DFT results

Task: estimate the vdW-DF-cx result for monoclinic AlInSi₂O₇ (space group C2).
Answer: enthalpy of mixing ΔH_mix from the C2/m end members In₂Si₂O₇ and Al₂Si₂O₇ -14.85 meV per atom